Simulation summary

Task: estimate the scalar-relativistic CCSD(T) result for the Pt–Au pair (neutral atoms, isolated) (lowest electronic state found, relative to the separate atoms) (remark: not checked against measurements).
Answer: energy relative to the separated atoms at R = 0.45 Å 8067.7 eV, energy relative to the separated atoms at R = 1 Å 346.1 eV and energy relative to the separated atoms at R = 1.1 Å 218.5 eV

Q: What does r²SCAN+rVV10 give for a free-standing (110) film of 8 cation layers cut from polar orthorhombic (Pca21) ZrO2 (polar axis c, with 1 × (3 O replaced by 2 N) on each face per 37 Å² cell) (remark: the same calculation in HSE06 missed its lab check; the k-mesh can miss a band edge)?
A: The IP (bulk VBM, average of both sides) is 5.95 eV.

Task: estimate the r²SCAN+rVV10 result for the reaction Si-N + HBr → Si-Br + H-N of one molecule with one Si-N bond in hydrogenated amorphous silicon carbonitride (SiCN:H) with 39% H (modelled as Si36N22C28H54) (at one 1.77 Å bond picked as typical, with the attacked Si bonded to 1 N and 3 C, and the leaving N to 3 Si at angles of 113° and 119° to the bond) (remark: the glass is a bond-switching model; the molecule is no longer intact at the start).
Answer: ZPE correction to the energy of the unreacted molecule next to the bond (relative to the free gas and bare glass) 0.15 eV

Q: What does HSE06 on r²SCAN geometries give for a Ga atom (bonded to 5 O; 3.63 Å from the defect) at an O vacancy (charge 0; the missing O was bonded to 2 Ga and 1 Zn; nearest metals Zn at 1.4 Å, Ga at 1.6 Å, Ga at 2.6 Å, Ga at 3.2 Å and Zn at 3.5 Å) in amorphous InGaZnO₄ cooled from the melt at 3 K/ps (remark: such values missed their lab check; a learned potential made the glass)?
A: The C_Q (e²qQ/h) of ⁷¹Ga is -12.9 MHz.

Task: estimate the r²SCAN+rVV10 result for the reaction O-H* + Hf(OiPr)4 → O-Hf(OiPr)3* + iPrOH (Hf(OiPr)4 = tetraisopropoxohafnium) on OH-terminated amorphous SiO₂ (4.1 OH nm⁻²) (1.45 nm² cell) (remark: not checked against measurements; one patch of a glass that a learned potential made; the slab has a lower form).
Answer: ΔE_r for forming the adsorbed products from the non-interacting reactants -2.14 eV, reaction energy between isolated reactants and isolated products -1.20 eV and reaction energy for desorption of the gaseous product 0.94 eV

Task: estimate the PBE0-D3(BJ)//ωB97X-D3(BJ) result for the gas-phase dissociative electron attachment e⁻ + Se(NH2)2 → Se(NH2)⁻ + NH2 (remark: not checked against measurements).
Answer: thermodynamic threshold energy at 0 K 1.00 eV

Task: estimate the PBEsol + transition-state theory with r²SCAN vibrations result for the Al adatom on fcc Al(110) (ideal cut) (remark: the same calculation in r2SCAN missed its lab check; this ideal face wouldn't be stable in equilibrium).
Answer: log10 of the in-plane defect diffusivity perpendicular to [-110] in cm²/s at 300 °C -5.7

Task: estimate the PBE0-D3(BJ) result for the gas-phase reaction chd → cyclo[CH2CHCHCHCHCH] + H (chd: 1,3-cyclohexadiene).
Answer: ΔH_rxn at 298 K 293.6 kJ/mol and Δ_rS(298 K, 1 bar) 113 J/(mol K)

Task: estimate the B2GP-PLYP-D3(BJ)//ωB97X-D3(BJ) result for the gas-phase dissociation ZrCpBr2 → ZrCpBr + Br (remark: not checked against measurements).
Answer: BDE at 0 K 4.55 eV

Q: What does transition-state theory on ωB97M-V give for the gas-phase reaction WF5 + NH3 → WF4(NH2) + HF (remark: not checked against measurements; the reactants first form a complex; the barrier from the reactants' complex may be much higher)?
A: The decadic logarithm of the rate per molecule (s⁻¹) at T = 200 °C with 100 Pa of the co-reactant is 2.8, the decadic logarithm of the rate per molecule (s⁻¹) at T = 300 °C with 100 Pa of the co-reactant is 2.7 and the decadic logarithm of the rate per molecule (s⁻¹) at T = 400 °C with 100 Pa of the co-reactant is 2.6.

Q: What does PBE0-D3(BJ)//ωB97X-D3(BJ) give for the gas-phase dissociative electron attachment e⁻ + RhCp(CO)(OH2) → Rh(CO)(OH2) + Cp⁻ (remark: not checked against measurements)?
A: The thermodynamic threshold energy at 0 K is 1.06 eV.

Q: What does PBEsol ΔSCF on r²SCAN+rVV10 geometries give for a surface Si atom (bonded to 3 C, and to C of the adsorbate; level with the adsorbate-free surface's top heavy atom) beside reacted CF2 (turned into CHF2 (with H from the slab, on Si)) on 4H-SiC(0001), with one H on each top Si atom (coverage 1.02 per nm²) (remark: other products may be lower)?
A: The Si 2p3/2 binding energy (referenced to the vacuum level of the adsorbate-free surface, calibrated to one measured line) is 105.61 eV and the silicon 2p3/2 core-electron binding energy shift (ΔCEBE) from the same level in the substrate is 0.03 eV.

Task: estimate the r²SCAN result for slip by 1/3[1-100] on the (0001) plane in hexagonal indium(III) nitride in No. 186 (in the glide set, with 2×10²⁰ free electrons per cm³).
Answer: magnitude of the slip displacement vector 2.048 Å

Task: estimate the a collision-limit estimate on PBE0-D3(BJ) result for the gas-phase reaction [Mg(SMe)2]2 → 2 Mg(SMe)2 (remark: not checked against measurements).
Answer: common logarithm of an upper bound on the high-pressure-limit rate constant in s⁻¹ at 200 °C -4.5, common logarithm of an upper bound on the high-pressure-limit rate constant in s⁻¹ at 300 °C -0.3 and common logarithm of an upper bound on the high-pressure-limit rate constant in s⁻¹ at 400 °C 2.5

Task: estimate the PBE0-D3(BJ)//ωB97X-D3(BJ) result for the gas-phase dissociative ionization e⁻ + AlMe2(nBu) → AlMe2⁺ + nBu + 2 e⁻ (remark: not checked against measurements).
Answer: thermodynamic threshold energy at 0 K 9.39 eV

Q: What does RPBE ΔSCF on r²SCAN+rVV10 geometries give for an O atom (in O2Ru; bonded to Ru, and to Ru of the surface) of reacted RuO4 (split into O2Ru (on Ru) and 2 × O (on Ru)) on clean (0001) surface of ruthenium (coverage 0.99 per nm²) (remark: not checked against measurements; other products may be lower)?
A: The O 1s binding energy plus the adsorbate-free surface's work function minus the 1s binding energy of O bonded to Ru in gaseous RuO₄ is -4.58 eV.

Q: What does PBEsol on HSE06 geometries give for interstitial C in alpha-Al2O3 in R-3c (charge +3, spin 1/2, about C1 symmetry, nucleus: O with 1 C at 1.36 Å and 3 Al at 1.91 to 2.17 Å, 1.36 Å from the atom with the most spin) (remark: a lower, rearranged state exists)?
A: The ¹⁷O hyperfine coupling (A_xx + A_yy + A_zz)/3 is -31.1 MHz, the oxygen-17 anisotropic hyperfine constant b, defined by A∥ = a + 2b is -14.4 MHz, the ¹⁷O NQCC is -7.03 MHz and the Voronoi spin population of the atom is 0.078 electrons.

Task: estimate the harmonic transition-state theory on RPBE//rev-vdW-DF2 result for the reaction TiCpCl3* + Si* → TiCpCl2* + SiCl* on Si-terminated C49-TiSi2(021) (axes a < c < b) (remark: the surface itself rearranges; a lower path, on which other bonds change too, may exist; the barrier may be too low, as DFT didn't follow the whole path).
Answer: log10 k_b (s⁻¹ per site, unit coverages) at 300 °C -3.3

Task: estimate the rev-vdW-DF2//r²SCAN+rVV10 result for (benzene)(1,3-cyclohexadiene)ruthenium adsorbed on bare (100) face of TiN (1.16 nm² cell) (remark: not checked against measurements; the adsorbed molecule has a nearly broken bond).
Answer: adsorption energy for molecular (undissociated) adsorption, negative if favorable -0.90 eV

Q: What does LDA on rescaled PBEsol geometries give for a large island, one atomic layer thick, on the (111) facet of cubic iridium in No. 225 (unreconstructed, Wulff shape at 0 K from the A step (close-packed, with a square microfacet), the B step (close-packed, with a triangular microfacet) and the open step along [11-2]) (remark: the same calculation in r2SCAN+rVV10 missed its lab check)?
A: The island shape anisotropy (largest width over smallest width) is 1.15, the fraction of the island perimeter made up of A steps is 42 %, the fraction of the island perimeter occupied by B steps is 58 % and the proportion of the island's total edge length formed by [11-2]-oriented open steps is 0.0 %.

Q: What does r²SCAN+rVV10 give for a free-standing (011) film of 8 cation layers cut from polar orthorhombic (Pca21) HfO2 (polar axis c, with 3 HCl taken up on each face per 37 Å² cell) (remark: not checked against measurements; it may have no barrier to the lower form; only metastable)?
A: The cation-plane spacing d(1–2), numbered inwards from the face at the positive end of the polarisation is 1.696 Å, the cation-plane spacing d(2–3), numbered inwards from the face at the positive end of the polarisation is 1.817 Å, the cation-plane spacing d(3–4), numbered inwards from the face at the positive end of the polarisation is 1.799 Å, the cation-plane spacing d(4–5), numbered inwards from the face at the positive end of the polarisation is 1.772 Å, the cation-plane spacing d(5–6), numbered inwards from the face at the positive end of the polarisation is 1.819 Å and the cation-plane spacing d(6–7), numbered inwards from the face at the positive end of the polarisation is 1.849 Å.

Q: What does a mean-field microkinetic model on optB88-vdW//rev-vdW-DF2 (worse than guessing on published processes) give for thermal ALD Rh on Rh(111), pulse sequence RhH(PF₃)₄ → O₂ → NH₃ (doses: 10 Pa for 2 s then 100 Pa for 10 s then 100 Pa for 10 s, with 5 s purges) (remark: this model missed its lab check; unlimited, CVD-like growth from an endless supply of gas)?
A: The net Rh GPC at 100 °C is 4.0 atoms/nm².

Q: What does CCSD(T) with measured sublimation enthalpies and rev-vdW-DF2's formation energy of the solid give for the reaction 2 RuCl4(g) + 17 SiH2Cl2(g) → Ru2Si3(s) + 14 SiHCl3(g) + 10 H2(g)?
A: The 298 K reaction enthalpy is -16.56 eV.

Q: What does rev-vdW-DF2//r²SCAN+rVV10 give for the reaction N-H* + Ru(dmpd)2 → N-Ru(dmpd)* + Hdmpd (Ru(dmpd)2 = bis(2,4-dimethylpentadienyl)ruthenium) on amorphous Si₃N₄ with 4.3 NH₂ and 4.3 NH per 100 Å² of surface (1.16 nm² cell) (remark: not checked against measurements; its edge-sharing tetrahedra may be unusually reactive; one patch of a glass that a learned potential made; the slab has a lower form)?
A: The ΔE_r for forming the adsorbed products from the non-interacting reactants is -0.08 eV, the reaction energy between isolated reactants and isolated products is 1.27 eV, the annealed-surface reaction energy, separated reactants to separated products is 1.15 eV and the reaction energy for desorption of the gaseous product is 1.35 eV.

Task: estimate the ωB97M-V//ωB97X-D3(BJ) result for the gas-phase dissociative electron attachment e⁻ + ZnFCl → ZnCl⁻ + F (remark: not checked against measurements).
Answer: thermodynamic threshold energy at 0 K 3.00 eV

Q: What does HSE06 ΔSCF on r²SCAN geometries give for the nearest metal to an H on metal at interstitial H (charge -1) in amorphous Ga2O3 (remark: not checked against measurements; a learned potential made the glass; some sites aren't minima in HSE06; some sites include a lasting rearrangement of the glass; most sites probably have a lower form)?
A: The Ga 2p XPS BE shift variability between sites where the probed atom is Ga (1 SD, n = 16) is 0.28 eV.

Task: estimate the r²SCAN+rVV10 result for BuSH adsorbed on bare Ge(100), with buckled dimers (p(2×2)) (coverage 0.78 per nm², intact) (remark: this method missed its lab check).
Answer: ΔE_ads (negative means binding) -1.32 eV

Q: What does ωB97M-V/C-PCM//B3LYP-D4 give for the hydrolytic cleavage in water of the silicon–fluorine bond on a halogen-etched silicon surface modeled as a SiH₂(SiH₃)–F cluster (3 further explicit waters, in pure water, associative path) (remark: this method missed its lab check; in ωB97M-V/SMD it lies below a neighboring minimum, so is no barrier from that side)?
A: The Gibbs energy ΔG at 25 °C of transition state 2 (2 hydrogen transfers) referenced to infinitely separated reactants is 71.8 kJ/mol and the relative Gibbs energy of transition state 3 (Si-F cleavage and 2 H transfers, separated reactants = 0, 25 °C) is 74.4 kJ/mol.

Task: estimate the harmonic transition-state theory on RPBE//rev-vdW-DF2 result for the reaction N(CH3)2* + HCOOH* → HN(CH3)2* + HCOO* on Mo(321).
Answer: log10 of the forward rate coefficient in s⁻¹ per surface site at 200 °C, for unit coverages of the reactants -4.4, log10 of the forward rate coefficient in s⁻¹ per surface site at 300 °C, for unit coverages of the reactants -1.5, log10 of the forward rate coefficient in s⁻¹ per surface site at 400 °C, for unit coverages of the reactants 0.5 and log10 k_b (s⁻¹ per site, unit coverages) at 300 °C -5.1

Task: estimate the transition-state theory on rev-vdW-DF2//r²SCAN+rVV10 (no better than guessing on published processes) result for the initial uptake of (cyclopentadienyl)tris(dimethylamido)hafnium after the inhibitor bis(dimethylamino)dimethylsilane (100 Pa; a layer with a one-molecule gap in each cell wherever it stays) on W(110) (clean) vs. a-SiO₂ (4.1 OH nm⁻²) (precursor at 10 Pa) (remark: this method missed its lab check on sticking probabilities; first steps on ideal surfaces, not a film's selectivity; one patch of a glass that a learned potential made; the slab has a lower form; this approach missed its lab check on selectivity; uptake on SiO2 may be too high; uptake on W(110) may be too high).
Answer: log10(R_W(110)/R_SiO₂) for uptake at 150 °C 0.8 and log10(R_W(110)/R_SiO₂) for uptake at 250 °C 1.9

Task: estimate the r²SCAN result for one H atom captured by the Ti monovacancy in tetragonal titanium monoaluminide in No. 123 (H next to 3 Ti and 2 Al, including the vacancy's formation, H taken from H2 gas, removed Ti referred to the pure element) (remark: not checked against measurements; run without spin, though r2SCAN would give the crystal moments).
Answer: solution energy without ZPE correction 1.73 eV and solution energy E_sol including zero-point energy 1.77 eV

Task: estimate the r²SCAN result for an O atom (bonded to 3 In; 3.93 Å from the defect) at interstitial H (charge +1; as a hydroxyl; nearest metals In at 2.7 Å, In at 2.7 Å, In at 2.8 Å, In at 3.0 Å and In at 3.1 Å) in amorphous In-Ga-Zn oxide (In:Ga:Zn = 4:1:1) (remark: not checked against measurements; a learned potential made the glass; the structure isn't a minimum in HSE06; includes a lasting rearrangement of the glass; without the cell's charged background, about 0.2 eV higher per unit of positive charge; with the core hole its sign may differ).
Answer: initial-state contribution to the O 1s binding energy shift from the average over O atoms in the defect-free film -0.42 eV and initial-state O 1s core-level shift (CLS) from the same atom's binding energy in the pristine structure -0.01 eV